At the PBEsol with a finer k-mesh on r2SCAN+rVV10 geometries level, a shorted metal-ferroelectric-metal structure of Pca2_1 Hf0.5Zr0.5O2(001) with Mo(110) as top and bottom electrodes (8 cation planes, ordered alloy, coherently strained bcc Mo, abrupt single-domain, P (vs cubic fluorite) from bottom to top, O_i between cation planes 7 and 8 from the bottom, 1 per 79 Å², neutral cell) (remark: not checked against measurements; the defect may be spread over several sites) shows an oxygen insertion energy referenced to O2 at 0 K, uncorrected of -3.00 eV.